{"formula": "AgBr2Cu", "sg": "P-4m2", "xc": "PET-MAD-S 1.6+D3(BJ) (machine-learned potential)", "remark": "without LO-TO splitting", "highest zone-center phonon [cm-1]": 155}
{"formula": "Fe2Ni5Pt", "sg": "P4/mmm", "case": "[001] axis strained uniaxially by +0.5%", "xc": "EAM (force field)", "volume [Å³/atom]": 11.3}
{"formula": "Sc2PbSi", "sg": "Pmn21", "xc": "PET-OMat-S (machine-learned potential)", "volume [Å³/atom]": 22.1}
{"formula": "AuCuO8Re2", "sg": "I-4", "xc": "DFT (PBEsol)", "volume [Å³/atom]": 12.9}